Computed values

RPBE//rev-vdW-DF2 predicts that N₂O(a) → N₂(a) + O(a) on the Rh(111) surface with a preadsorbed oxygen density of 9.9 atoms/nm² (1.01 nm² surface supercell) (remark: the barrier may be far too high, as the path may not begin at the reactant's lowest pose; the layer rearranges into a higher form than its reference, and a lower one may exist; the search may have missed a lower arrangement of the layer; the reactant is unbound in this method, so this means little) has an intrinsic activation energy of the surface step, from the adsorbed reactant of 1.65 eV. RPBE//rev-vdW-DF2 gives the reaction IrCp(CO)2* → IrCp(CO)* + CO* on Ir(211) precovered with 5.5 H per nm² (1.82 nm² surface supercell) (remark: an adsorbate's ring lies on the surface, and has nearly left its metal) an intrinsic activation energy of the surface step, from the adsorbed reactant of 0.02 eV. rev-vdW-DF2 gives the reaction Ru(acac)2(CO)2* → Ru(CH3C(O)CHC(CH2)O)(acac)(CO)2* + H* on Ru(10-15) (acac: acetylacetonate) (remark: this method missed its lab check; the barrier may be far too high, as the path may not begin at the reactant's lowest pose) an intrinsic activation energy of the surface step, from the adsorbed reactant of 0.51 eV. optB88-vdW//rev-vdW-DF2 gives dissociation of adsorbed C₂H₆ into 2 adsorbed CH₃ on the Al-terminated Ni₂Al₃(101̄1) surface (remark: the same calculation in rev-vdW-DF2 missed its lab check) an intrinsic activation energy of the surface step, from the adsorbed reactant of 2.20 eV and a transition-state energy relative to the gas-phase reactant of 1.93 eV. r2SCAN+rVV10//rev-vdW-DF2 predicts that the reaction HfCpNCl* → HfNCl* + (Cp)* on Hf/N-terminated HfN(100) (remark: the same calculation in rev-vdW-DF2 missed its lab check; the saddle has no imaginary mode on a rigid slab; close to its periodic image, so may depend on the cell's size; the barrier may be too low, as DFT didn't follow the whole path; DFT didn't follow the whole path) has an intrinsic activation energy of the surface step, from the adsorbed reactant of 1.47 eV. optB88-vdW//rev-vdW-DF2 gives *MoCl₄ → *MoCl₃ + *Cl on CH₃*-precovered Mo(321), 7.2 CH₃* nm⁻² (1.11 nm² surface supercell) (remark: the same calculation in rev-vdW-DF2 missed its lab check on clean surfaces' barriers; the layer rearranges into a higher form than its reference, and a lower one may exist; an adsorbed state may be short-lived; the saddle has no imaginary mode on a rigid slab; the search may have missed a lower arrangement of the layer) an intrinsic activation energy of the surface step, from the adsorbed reactant of 0.34 eV. optB88-vdW//rev-vdW-DF2 predicts that the reaction AlH(CH3)2* → AlH(CH3)* + CH3* on Al/Ni-terminated NiAl(110) precovered with 2.4 dmap per nm² (1.64 nm² cell, dmap: 1-dimethylamino-2-propoxide) (remark: the same calculation in rev-vdW-DF2 missed its lab check on clean surfaces' barriers; the layer rearranges into a higher form than its reference, and a lower one may exist; an adsorbed state may be short-lived; the layer has a lower arrangement that the search missed) has an intrinsic activation energy of the surface step, from the adsorbed reactant of 0.81 eV. RPBE//rev-vdW-DF2 predicts that cyclo[CCCCCHCH]* -> CCCHCHCC* on Si/Ti-terminated Ti₅Si₃(0001) (remark: the program warned about an electronic state) has an intrinsic activation energy of the surface step, from the adsorbed reactant of 1.00 eV.